Computed values

orthorhombic MgZnS<sub>2</sub> (Pna2<sub>1</sub>, No. 33) (temperature: 900, bands: hse06, carriers: holes, doping: 19) was studied in AMSET without the carriers' screening of phonons (r2SCAN's bands fitted to HSE06's, with spin-orbit coupling), where its Seebeck coefficient calculated with AMSET at 900 K and a hole concentration of 10¹⁹ cm⁻³ equals 560 uV/K, its p-type PF_max (AMSET, 900 K) equals 8.4 μW/(cm K²), its doping-optimised p-type AMSET power factor along the most favourable axis at 900 K equals 9.9 μW/(cm K²), its p-type power factor anisotropy at 900 K (AMSET, best-axis peak over worst-axis value at the same doping) equals 1.5 and its figure of merit zT at 900 K and optimal hole doping, using an assumed value of κ<sub>l</sub> equals 0.56.
tetragonal Bi<sub>2</sub>OSe<sub>2</sub> (P4/nmm, No. 129) (temperature: 900, bands: hse06, carriers: holes, doping: 19) was studied in AMSET without the carriers' screening of phonons (r2SCAN's bands fitted to HSE06's, with spin-orbit coupling), where its Seebeck coefficient calculated with AMSET at 900 K and a hole concentration of 10¹⁹ cm⁻³ equals 114 uV/K, its p-type PF_max (AMSET, 900 K) equals 17.7 μW/(cm K²), its doping-optimised p-type AMSET power factor along the most favourable axis at 900 K equals 26.2 μW/(cm K²), its p-type power factor anisotropy at 900 K (AMSET, best-axis peak over worst-axis value at the same doping) equals 27.8 and its figure of merit zT at 900 K and optimal hole doping, using an assumed value of κ<sub>l</sub> equals 0.74.
tetragonal Ga<sub>2</sub>GeTe (I-42d, No. 122) was studied in AMSET without the carriers' screening of phonons (r2SCAN's bands fitted to HSE06's, with spin-orbit coupling), where its Seebeck coefficient calculated with AMSET at 900 K and a hole concentration of 10¹⁹ cm⁻³ equals 402 uV/K, its inverse hole lifetime due to polar phonons in the impurity-free crystal at 900 K equals 44.7 per ps and its POP share of the total hole scattering rate at 900 K (pure crystal) equals 82 %.
monoclinic Hg<sub>2</sub>Cd<sub>2</sub>ZnTe<sub>5</sub> (C2, No. 5) (temperature: 900, bands: hse06, carriers: holes, doping: 19) was studied in AMSET without the carriers' screening of phonons (r2SCAN's bands fitted to HSE06's, with spin-orbit coupling), where its Seebeck coefficient calculated with AMSET at 900 K and a hole concentration of 10¹⁹ cm⁻³ equals 407 uV/K, its p-type PF_max (AMSET, 900 K) equals 14.3 μW/(cm K²), its doping-optimised p-type AMSET power factor along the most favourable axis at 900 K equals 14.8 μW/(cm K²), its p-type power factor anisotropy at 900 K (AMSET, best-axis peak over worst-axis value at the same doping) equals 1.1 and its figure of merit zT at 900 K and optimal hole doping, using an assumed value of κ<sub>l</sub> equals 0.80.
tetragonal Tl<sub>2</sub>CdSnTe<sub>4</sub> (I-42m, No. 121) (temperature: 900, bands: hse06, carriers: holes, doping: 19) was studied in AMSET without the carriers' screening of phonons (r2SCAN's bands fitted to HSE06's, with spin-orbit coupling), where its Seebeck coefficient calculated with AMSET at 900 K and a hole concentration of 10¹⁹ cm⁻³ equals 333 uV/K, its p-type PF_max (AMSET, 900 K) equals 4.1 μW/(cm K²), its doping-optimised p-type AMSET power factor along the most favourable axis at 900 K equals 7.5 μW/(cm K²), its p-type power factor anisotropy at 900 K (AMSET, best-axis peak over worst-axis value at the same doping) equals 11.9 and its figure of merit zT at 900 K and optimal hole doping, using an assumed value of κ<sub>l</sub> equals 0.31.
orthorhombic Ba<sub>3</sub>In<sub>2</sub>Te<sub>2</sub>S<sub>4</sub> (Imm2, No. 44) (temperature: 900, bands: hse06, carriers: holes, doping: 19) was studied in AMSET without the carriers' screening of phonons (r2SCAN's bands fitted to HSE06's, with spin-orbit coupling), where its Seebeck coefficient calculated with AMSET at 900 K and a hole concentration of 10¹⁹ cm⁻³ equals 429 uV/K, its p-type PF_max (AMSET, 900 K) equals 1.7 μW/(cm K²), its doping-optimised p-type AMSET power factor along the most favourable axis at 900 K equals 3.8 μW/(cm K²), its p-type power factor anisotropy at 900 K (AMSET, best-axis peak over worst-axis value at the same doping) equals 67.6 and its figure of merit zT at 900 K and optimal hole doping, using an assumed value of κ<sub>l</sub> equals 0.14.
Within AMSET without the carriers' screening of phonons (r2SCAN's bands fitted to HSE06's, with spin-orbit coupling), orthorhombic CdZn<sub>2</sub>Te<sub>3</sub> (Imm2, No. 44) (temperature: 900, bands: hse06, carriers: holes, doping: 19) is found to have a Seebeck coefficient calculated with AMSET at 900 K and a hole concentration of 10¹⁹ cm⁻³ of 421 uV/K, a p-type PF_max (AMSET, 900 K) of 15.7 μW/(cm K²), a doping-optimised p-type AMSET power factor along the most favourable axis at 900 K of 17.3 μW/(cm K²), a p-type power factor anisotropy at 900 K (AMSET, best-axis peak over worst-axis value at the same doping) of 1.2 and a figure of merit zT at 900 K and optimal hole doping, using an assumed value of κ<sub>l</sub> of 0.85.
tetragonal Cd<sub>2</sub>GeSiP<sub>4</sub> (I-4, No. 82) (temperature: 900, bands: hse06, carriers: holes, doping: 19) was studied in AMSET without the carriers' screening of phonons (r2SCAN's bands fitted to HSE06's, with spin-orbit coupling), where its Seebeck coefficient calculated with AMSET at 900 K and a hole concentration of 10¹⁹ cm⁻³ equals 486 uV/K, its p-type PF_max (AMSET, 900 K) equals 33.4 μW/(cm K²), its doping-optimised p-type AMSET power factor along the most favourable axis at 900 K equals 33.7 μW/(cm K²), its p-type power factor anisotropy at 900 K (AMSET, best-axis peak over worst-axis value at the same doping) equals 1.0 and its figure of merit zT at 900 K and optimal hole doping, using an assumed value of κ<sub>l</sub> equals 1.43.